Calculated properties

* CaPbSiO₅ (C2/c, No. 15): r2SCAN meta-GGA EFG tensor eigenvalue Vzz for Ca 6.28 ×10²¹ V/m², asymmetry parameter of the electric field gradient at Ca 0.72, Ca quadrupolar coupling magnitude 6.20 MHz, max. NQR freq. (Ca) 1.26 MHz, EFG tensor eigenvalue Vzz for Pb -35.4 ×10²¹ V/m², asymmetry parameter of the electric field gradient at Pb 0.03
* Sr₃Mn₂NbO₉ (P3̄m1, No. 164): r2SCAN+U EFG tensor eigenvalue Vzz for Mn -3.13 ×10²¹ V/m², asymmetry parameter of the electric field gradient at Mn 0.02, Mn quadrupolar coupling magnitude 25.0 MHz, max. NQR freq. (Mn) 7.50 MHz, EFG tensor eigenvalue Vzz for Nb -4.87 ×10²¹ V/m², asymmetry parameter of the electric field gradient at Nb 0.17
* Mn₃SnO₈ (P2, No. 3): r2SCAN+U EFG tensor eigenvalue Vzz for Sn -5.40 ×10²¹ V/m², asymmetry parameter of the electric field gradient at Sn 0.71
* argyrodite Ag₈SiSe₆ (Pmn2₁, No. 31): r2SCAN meta-GGA EFG tensor eigenvalue Vzz for Si 0.71 ×10²¹ V/m², asymmetry parameter of the electric field gradient at Si 0.50
* KPb₂NpO₆ (C2/m, No. 12): r2SCAN meta-GGA EFG tensor eigenvalue Vzz for Np 89.6 ×10²¹ V/m², asymmetry parameter of the electric field gradient at Np 0.53
* Ta3Nb2Pt (P4/mmm): r2SCAN meta-GGA EFG tensor eigenvalue Vzz for Nb 4.27 ×10²¹ V/m², asymmetry parameter of the electric field gradient at Nb 0.00, Nb quadrupolar coupling magnitude 33.0 MHz, max. NQR freq. (Nb) 5.50 MHz
* Mn2ScInO6 (R3): r2SCAN+U EFG tensor eigenvalue Vzz for Sc 3.17 ×10²¹ V/m², asymmetry parameter of the electric field gradient at Sc 0.00, Sc quadrupolar coupling magnitude 16.9 MHz, max. NQR freq. (Sc) 3.61 MHz, EFG tensor eigenvalue Vzz for In 5.10 ×10²¹ V/m², asymmetry parameter of the electric field gradient at In 0.00
* K₂MgU₃O₁₁ (R3̄c, No. 167): r2SCAN meta-GGA EFG tensor eigenvalue Vzz for K 0.31 ×10²¹ V/m², asymmetry parameter of the electric field gradient at K 0.00, K quadrupolar coupling magnitude 0.458 MHz, max. NQR freq. (K) 0.229 MHz, EFG tensor eigenvalue Vzz for Mg 0.34 ×10²¹ V/m², asymmetry parameter of the electric field gradient at Mg 0.00
* CsRb2NpF8 (I-4m2): r2SCAN+U EFG tensor eigenvalue Vzz for Cs -7.79 ×10²¹ V/m², asymmetry parameter of the electric field gradient at Cs 0.00, Cs quadrupolar coupling magnitude 0.646 MHz, max. NQR freq. (Cs) 0.138 MHz, EFG tensor eigenvalue Vzz for F 7.12 ×10²¹ V/m², asymmetry parameter of the electric field gradient at F 0.19
* NiO2 (P63/mmc): r2SCAN+U+rVV10 EFG tensor eigenvalue Vzz for Ni -2.01 ×10²¹ V/m², asymmetry parameter of the electric field gradient at Ni 0.00, Ni quadrupolar coupling magnitude 7.86 MHz, max. NQR freq. (Ni) 3.93 MHz, EFG tensor eigenvalue Vzz for O -3.99 ×10²¹ V/m², asymmetry parameter of the electric field gradient at O 0.00
* ScZr₂AlC (P4/mmm, No. 123): r2SCAN meta-GGA EFG tensor eigenvalue Vzz for C 0.55 ×10²¹ V/m², asymmetry parameter of the electric field gradient at C 0.00
* Mg₂PtZn₃ (R3̄m, No. 166): r2SCAN meta-GGA EFG tensor eigenvalue Vzz for Mg 0.34 ×10²¹ V/m², asymmetry parameter of the electric field gradient at Mg 0.01, Mg quadrupolar coupling magnitude 1.64 MHz, max. NQR freq. (Mg) 0.493 MHz, EFG tensor eigenvalue Vzz for Zn -7.44 ×10²¹ V/m², asymmetry parameter of the electric field gradient at Zn 0.28
* BaIn₁₁Ga (C2/m, No. 12): r2SCAN meta-GGA EFG tensor eigenvalue Vzz for Ba 3.85 ×10²¹ V/m², asymmetry parameter of the electric field gradient at Ba 0.35, Ba quadrupolar coupling magnitude 21.9 MHz, max. NQR freq. (Ba) 11.2 MHz, EFG tensor eigenvalue Vzz for Ga 3.14 ×10²¹ V/m², asymmetry parameter of the electric field gradient at Ga 0.12
* La₄Rh₂Sn (Cc, No. 9): r2SCAN meta-GGA EFG tensor eigenvalue Vzz for Sn -9.62 ×10²¹ V/m², asymmetry parameter of the electric field gradient at Sn 0.65
* K₂In₂GeO₆ (C2/m, No. 12): r2SCAN meta-GGA EFG tensor eigenvalue Vzz for K -4.90 ×10²¹ V/m², asymmetry parameter of the electric field gradient at K 0.12, K quadrupolar coupling magnitude 7.14 MHz, max. NQR freq. (K) 3.58 MHz, EFG tensor eigenvalue Vzz for In 8.40 ×10²¹ V/m², asymmetry parameter of the electric field gradient at In 0.04
* NaRaTaSe₄ (P2₁/m, No. 11): r2SCAN+rVV10 EFG tensor eigenvalue Vzz for Ta -8.53 ×10²¹ V/m², asymmetry parameter of the electric field gradient at Ta 0.82, Ta quadrupolar coupling magnitude 654 MHz, max. NQR freq. (Ta) 130 MHz
* CuAsCl (R-3m): r2SCAN+rVV10 EFG tensor eigenvalue Vzz for Cu 3.89 ×10²¹ V/m², asymmetry parameter of the electric field gradient at Cu 0.00, Cu quadrupolar coupling magnitude 20.7 MHz, max. NQR freq. (Cu) 10.3 MHz, EFG tensor eigenvalue Vzz for As -14.3 ×10²¹ V/m², asymmetry parameter of the electric field gradient at As 0.00
* LiBiBr4 (C2/m): r2SCAN+rVV10 EFG tensor eigenvalue Vzz for Li 0.067 ×10²¹ V/m², asymmetry parameter of the electric field gradient at Li 0.35, Li quadrupolar coupling magnitude 0.065 MHz, max. NQR freq. (Li) 0.033 MHz, EFG tensor eigenvalue Vzz for Bi -27.3 ×10²¹ V/m², asymmetry parameter of the electric field gradient at Bi 0.15
* Sr₄Bi₂S (Cmce, No. 64): r2SCAN+rVV10 EFG tensor eigenvalue Vzz for Bi -18.0 ×10²¹ V/m², asymmetry parameter of the electric field gradient at Bi 0.54, Bi quadrupolar coupling magnitude 183 MHz, max. NQR freq. (Bi) 29.8 MHz, EFG tensor eigenvalue Vzz for S 3.64 ×10²¹ V/m², asymmetry parameter of the electric field gradient at S 0.46
* LiTlCaF₆ (P4₂nm, No. 102): r2SCAN meta-GGA EFG tensor eigenvalue Vzz for Ca 2.38 ×10²¹ V/m², asymmetry parameter of the electric field gradient at Ca 0.24, Ca quadrupolar coupling magnitude 2.35 MHz, max. NQR freq. (Ca) 0.500 MHz
* Ba2AgSn6 (P-3m1): r2SCAN meta-GGA EFG tensor eigenvalue Vzz for Ba -0.89 ×10²¹ V/m², asymmetry parameter of the electric field gradient at Ba 0.00, Ba quadrupolar coupling magnitude 5.07 MHz, max. NQR freq. (Ba) 2.54 MHz, EFG tensor eigenvalue Vzz for Ag -3.23 ×10²¹ V/m², asymmetry parameter of the electric field gradient at Ag 0.00
* BaYCuSe3 (Cmcm): r2SCAN+rVV10 EFG tensor eigenvalue Vzz for Cu -1.00 ×10²¹ V/m², asymmetry parameter of the electric field gradient at Cu 0.67, Cu quadrupolar coupling magnitude 5.33 MHz, max. NQR freq. (Cu) 2.86 MHz
* Sr₂PdCmO₆ (P2₁/c, No. 14): r2SCAN meta-GGA EFG tensor eigenvalue Vzz for Sr -4.31 ×10²¹ V/m², asymmetry parameter of the electric field gradient at Sr 0.49, Sr quadrupolar coupling magnitude 31.8 MHz, max. NQR freq. (Sr) 5.20 MHz
* Y₂Ni₃PdGe₄ (P4̄m2, No. 115): r2SCAN meta-GGA EFG tensor eigenvalue Vzz for Y 1.78 ×10²¹ V/m², asymmetry parameter of the electric field gradient at Y 0.01, EFG tensor eigenvalue Vzz for Pd 0.92 ×10²¹ V/m², asymmetry parameter of the electric field gradient at Pd 0.00, Pd quadrupolar coupling magnitude 14.7 MHz, max. NQR freq. (Pd) 4.42 MHz
* LaTiPd₆ (P4/mmm, No. 123): r2SCAN meta-GGA EFG tensor eigenvalue Vzz for La -1.12 ×10²¹ V/m², asymmetry parameter of the electric field gradient at La 0.00, La quadrupolar coupling magnitude 5.58 MHz, max. NQR freq. (La) 1.19 MHz, EFG tensor eigenvalue Vzz for Ti -1.03 ×10²¹ V/m², asymmetry parameter of the electric field gradient at Ti 0.00
* Cd₂MnSbO₆ (C2/m, No. 12): r2SCAN+U EFG tensor eigenvalue Vzz for Sb -11.9 ×10²¹ V/m², asymmetry parameter of the electric field gradient at Sb 0.05, Sb quadrupolar coupling magnitude 157 MHz, max. NQR freq. (Sb) 47.0 MHz
* CaAgScSe₃ (Cmcm, No. 63): r2SCAN meta-GGA EFG tensor eigenvalue Vzz for Sc 2.41 ×10²¹ V/m², asymmetry parameter of the electric field gradient at Sc 0.06, Sc quadrupolar coupling magnitude 12.8 MHz, max. NQR freq. (Sc) 2.75 MHz
* Na₅Ho₄Si₄O₁₆F (I4̄, No. 82): r2SCAN meta-GGA EFG tensor eigenvalue Vzz for Si 1.29 ×10²¹ V/m², asymmetry parameter of the electric field gradient at Si 0.28, EFG tensor eigenvalue Vzz for F -4.34 ×10²¹ V/m², asymmetry parameter of the electric field gradient at F 0.00
* La5Ru2Pt (I4/mcm): r2SCAN meta-GGA EFG tensor eigenvalue Vzz for Ru -5.88 ×10²¹ V/m², asymmetry parameter of the electric field gradient at Ru 0.32, Ru quadrupolar coupling magnitude 65.4 MHz, max. NQR freq. (Ru) 19.2 MHz
* Tb₂HfS₅ (Pnma, No. 62): r2SCAN meta-GGA EFG tensor eigenvalue Vzz for Hf -11.2 ×10²¹ V/m², asymmetry parameter of the electric field gradient at Hf 0.71, Hf quadrupolar coupling magnitude 913 MHz, max. NQR freq. (Hf) 185 MHz
* ThCuSi (P6̄m2, No. 187): r2SCAN meta-GGA EFG tensor eigenvalue Vzz for Th -6.86 ×10²¹ V/m², asymmetry parameter of the electric field gradient at Th 0.00, Th quadrupolar coupling magnitude 516 MHz, max. NQR freq. (Th) 155 MHz, EFG tensor eigenvalue Vzz for Cu 4.65 ×10²¹ V/m², asymmetry parameter of the electric field gradient at Cu 0.00
* CuPS₃ (R3̄, No. 148): r2SCAN+rVV10 EFG tensor eigenvalue Vzz for S 15.9 ×10²¹ V/m², asymmetry parameter of the electric field gradient at S 0.08, S quadrupolar coupling magnitude 26.7 MHz, max. NQR freq. (S) 13.4 MHz